1. YHfSb (P4/nmm, no. 129), neutral hafnium vacancy (V$_\text{Hf}$), 24-atom simulation cell: MN12-SX electronic density of states near the Fermi level (within about 0.4 eV) 0.581 states/eV per atom
2. β-MoB$_2$ (R$\bar{3}$m, no. 166), cadmium-for-molybdenum substitution (Cd$_\text{Mo}$), site fraction 1/8: AM05 electronic density of states near the Fermi level (within about 0.4 eV) 0.257 states/eV per atom
3. TiVInC (P$\bar{3}$m1, no. 164), neutral vanadium vacancy (Vac$_\text{V}$), 32-atom simulation cell: r2SCAN+D3(BJ) electronic density of states near the Fermi level (within about 0.4 eV) 0.420 states/eV per atom, DOS spin polarization near E$_F$ 3.16 %, total magnetization of the cell 1.694 μ_B, highest spin magnetic moment among all atomic sites 0.650 μ_B
4. RhNi$_3$Ag$_2$ (P1, no. 1): HSE06 (remark: doubtful: the cells may differ in a second way, such as a distortion that only some of them made, so their differences needn't come from the stated change) electronic density of states near the Fermi level (within about 0.4 eV) 0.329 states/eV per atom, DOS spin polarization near E$_F$ -26.13 %, highest spin magnetic moment among all atomic sites 1.109 μ_B
5. Hf2FeIn (P4/mmm), Co substituting for Fe, 12.5% Co: r²SCAN electronic density of states near the Fermi level (within about 0.4 eV) 0.722 states/eV per atom, DOS spin polarization near E$_F$ 9.60 %, total magnetization of the cell 5.304 μ_B, highest spin magnetic moment among all atomic sites 1.344 μ_B
6. BaZrP$_2$ (R$\bar{3}$m, no. 166): r²SCAN (remark: doubtful: the average over energy may be far from the value at the Fermi level itself, and can even change the other way) electronic density of states near the Fermi level (within about 0.4 eV) 0.164 states/eV per atom
7. LaPdZn2Si (Imm2), In substituting for Si, 11.1% In: SOGGA electronic density of states near the Fermi level (within about 0.4 eV) 0.528 states/eV per atom
8. Fe$_6$Ga$_2$B (P31m, no. 157), neutral iron vacancy (V$_\text{Fe}$) (9-fold site), 27-atom simulation cell: r²SCAN electronic density of states near the Fermi level (within about 0.4 eV) 0.470 states/eV per atom, DOS spin polarization near E$_F$ -51.88 %, total magnetization of the cell 42.44 μ_B, highest spin magnetic moment among all atomic sites 2.765 μ_B